Compound; Symmetry; System; Method; Remark; Formation enthalpy [eV/atom]
V₄MoGe₃; I4/mcm; -; HSE06 hybrid DFT; -; -0.37
Pb₃CdS₄; P4/mmm; -; HSE06 hybrid DFT; doubtful: it includes the strain energy of another functional's geometry; -0.53
K₄LiCuAsP; Cm; -; PET-OMAD-S (machine-learned potential); -; -0.38
Cd₃Hg₂Se₄Te; R3m; -; BEEF-vdW; -; -0.37
Ti₂NbSb; P4/mmm; -; PET-OMat-S (machine-learned potential); -; -0.35
NaCu2LaAs2; P-3m1; -; TM; doubtful: it includes the strain energy of another functional's geometry; -0.66
Ti₃W₂Rh; I4/mmm; I4/mmm order with 67% unlike pairs; DFT (PBEsol); -; -0.27
Cd₃HgZn₄Te₈; R3m; -; DFT (PBEsol); -; -0.34
TaTi₇N₄; P3m1; -; rev-vdW-DF2; doubtful: it includes the strain energy of another functional's geometry; -1.42
ZrV2N; P4/nmm; -; r2SCAN meta-GGA; -; -0.97
Ga₅Al₂P₅Sb₂; R3m; -; vdW-DF-cx; doubtful: it includes the strain energy of another functional's geometry; -0.28
MoNi₂Ga; P4/mmm; -; rMS-RPBEl; doubtful: it includes the strain energy of another functional's geometry; -0.21
Zr₄MoGa; P4/mcc; -; r2SCAN+rVV10; doubtful: it includes the strain energy of another functional's geometry; -0.21
C8H7NO2; P21; -; DFT-LDA; doubtful: it includes the strain energy of another functional's geometry; -0.30
C3BrN; P21/m; -; PET-MAD-S 1.6+D3(BJ) (machine-learned potential); -; 0.68
NiAg₃; P6₃/mmc; -; DFT-LDA; doubtful: it includes the strain energy of another functional's geometry; 0.21
Fe₇Ni₉; I4/mmm; -; SevenNet-0 (machine-learned potential); "not the ground state; doubtful: it relaxed to a cell whose proportions differ from the given one's by over 8%"; -0.05
CdZn₄S₂Te₃; Cm; -; r2SCAN meta-GGA; -; -0.68
YNbSe₄; I4₁/a; -; r2SCAN meta-GGA; -; -1.22
TaWZrS₆; Cm; -; r2SCAN+D3(BJ); -; -1.24
TaTcIrAl; P-43m; -; PET-MAD-S 1.6 (machine-learned potential); -; -0.75
TaCu; Pm-3m; -; PET-MAD-S 1.6 (machine-learned potential); -; 0.27
Na₂AgAsS₄; I-4; -; vdW-DF3-opt2; doubtful: it includes the strain energy of another functional's geometry; -0.59
ScO₂; P4₂/mnm; -; vdW-DF2; -; -2.97